{"formula": "silicon carbide (SiC)", "sg": "Pmma", "case": "(100) surface plane, slab thickness = 9.0 Å", "experiment": "SiC (phase not stated): mean surface energy 2.8 J/m² (ceramic)", "xc": "PBEsol", "surface energy [J/m²]": 1.70}
{"formula": "Sb4SeSTe4", "sg": "P1", "case": "I substituting for Te (site 1 of 4), 1 in 12", "xc": "RPBE", "remark": "doubtful: it includes the strain energy of another functional's geometry", "substitution energy [eV]": 0.17}
{"formula": "ZnCdCu2F8", "sg": "I422", "xc": "PBE", "remark": "doubtful: the cell and its end members may not have kept one structure", "energy of mixing from CdCuF4 and ZnCuF4 in the I4/mcm structure [meV/atom]": 4.992}
{"formula": "ordered In0.5Ga0.5As", "sg": "P1", "case": "neutral vacant arsenic site (Vac_As) (site 3 of 6), vs. pure elements, 24 atoms/cell", "xc": "PBE+D3(BJ)", "remark": "doubtful: it includes the strain energy of another functional's geometry", "formation energy [eV]": 2.32}
{"formula": "(110)-oriented AgPS3 surface", "sg": "C2/m", "case": "slab thickness = 5.7 Å", "xc": "PBE+D3", "electron affinity [eV]": 4.17}
{"formula": "Bi3TeSe2", "sg": "P-3m1", "case": "selenium-site phosphorus (P_Se) (site 2 of 2), 8.33% P substitution", "xc": "PBE+D3(BJ)", "lattice constant a [Å]": 4.242, "lattice constant c [Å]": 23.14, "mean distance from the doped site to its 3 nearest neighbours [Å]": 2.744, "change in volume per atom [%]": -1.227}
{"formula": "(11-20)-oriented Mn2IrCoGe2 surface", "sg": "P-6m2", "case": "slab thickness = 4.1 Å", "xc": "PBEsol", "mean distance to the nearest neighbour [Å]": 2.482, "distance between the film's outermost nuclei [Å]": 2.442, "shortest distance between two atoms [Å]": 2.442}
{"formula": "(11-20)-oriented NaAlSSe surface", "sg": "R3m", "case": "slab thickness = 9.0 Å", "xc": "PBE0@PBE", "calculated smallest direct gap [eV]": 3.637}
{"formula": "(100)-oriented perovskite magnesium metagermanate surface", "case": "slab thickness = 10.3 Å", "xc": "PBEsol+D3(BJ)", "ionization energy [eV]": 6.27}
{"formula": "ordered In0.5Al0.5S0.375Se0.625", "sg": "Pm", "xc": "LDA", "formation energy [eV per atom]": -0.68}
{"formula": "ZrMoS4", "sg": "Pmmn", "xc": "PBE", "remark": "doubtful: it includes the strain energy of another functional's geometry", "formation energy [eV per atom]": -0.98}
{"formula": "(001)-oriented IrPt4 surface", "sg": "I4/m", "case": "slab thickness = 7.9 Å", "xc": "PBEsol", "remark": "doubtful: it includes the strain energy of another functional's geometry", "surface energy [J/m²]": 2.40}
{"formula": "VNiSi", "sg": "F-43m", "case": "neutral V interstitial, 24-atom cell", "xc": "optB86b-vdW", "remark": "doubtful: the average over energy may be far from the value at the Fermi level itself, and can even change the other way", "density of states within about 0.4 eV of the Fermi level [states/eV per atom]": 1.081}
{"formula": "SnGe", "sg": "F-43m", "xc": "PBE", "remark": "doubtful", "density of states within about 0.2 eV of the Fermi level [states/eV per atom]": 0.055}
{"formula": "(11-20)-oriented In2AlAsSb2 surface", "sg": "P3m1", "case": "slab thickness = 8.8 Å", "xc": "PBE", "remark": "doubtful: it includes the strain energy of another functional's geometry", "surface energy [J/m²]": 0.32}
{"formula": "WC-type molybdenum monocarbide", "xc": "LDA", "density of states within about 0.2 eV of the Fermi level [states/eV per atom]": 0.220, "mean Fermi velocity [10⁵ m/s]": 5.469}
{"formula": "trigonal Se", "sg": "P3121", "case": "Br substituting for Se, 1 in 27", "experiment": "undoped Se (P3121): band gap 1.8 eV (0 K)", "xc": "r2SCAN+D3(BJ)", "calculated widest gap near the Fermi level [eV]": 0.498, "calculated gap between filled and empty levels [eV]": 0.000}
{"formula": "ordered W0.5Mo0.5Te2", "sg": "Cm", "case": "two-dimensional (2D) nanosheet, layer count 2", "xc": "HSE06@PBE", "remark": "doubtful", "ionization energy [eV]": 4.82}
{"formula": "CaF2", "sg": "Fm-3m", "case": "neutral F vacancy, 24-atom cell, F-rich", "xc": "WC", "remark": "doubtful", "formation energy [eV]": 7.39}
{"formula": "(11-20)-oriented ordered PbS0.5Se0.5 surface", "sg": "R-3m", "case": "slab thickness = 6.4 Å", "xc": "PBEsol", "remark": "doubtful: the cell's symmetry or starting geometry may have kept it from a lower structure", "work function [eV]": 4.37}
{"formula": "(100)-oriented In2GaSb2As surface", "sg": "Imm2", "case": "slab thickness = 8.8 Å", "xc": "r2SCAN+D4", "remark": "doubtful: it includes the strain energy of another functional's geometry", "surface energy [J/m²]": 0.53}
{"formula": "(100)-oriented LaCuSb2 surface", "sg": "P4/nmm", "case": "slab thickness = 6.5 Å", "xc": "PBE+D3", "work function [eV]": 3.99}
{"formula": "W2MoReS8", "sg": "Pmm2", "xc": "GFN1-xTB (tight binding)", "remark": "doubtful: it relaxed to a cell whose proportions differ from the given one's by over 8%", "volume [Å³ per atom]": 17.2}
{"formula": "Be2YNbSi2", "sg": "P-3m1", "case": "neutral beryllium-on-silicon antisite defect (Be_Si), 24-atom supercell", "xc": "r2SCAN", "density of states within about 0.4 eV of the Fermi level [states/eV per atom]": 0.267}